First-principles data

* Lu₂ReC₂ (Pnma, no. 62), r2SCAN structure, axes b < a < c: HSE06 + Boltzmann transport with a constant mean free path (remark: not checked against measurements) orbital contribution to the transverse MR ratio (3-axis avg., B·λ = 100 T·nm) 1.2 %, orbital contribution to the transverse MR ratio (3-axis avg., B·λ = 1000 T·nm) 34 %, longitudinal orbital MR ratio [ρ(B) − ρ(0)]/ρ(0) at Bℓ = 100 T nm, three-axis mean 0.52 %, longitudinal orbital MR ratio [ρ(B) − ρ(0)]/ρ(0) at Bℓ = 1000 T nm, three-axis mean 15 %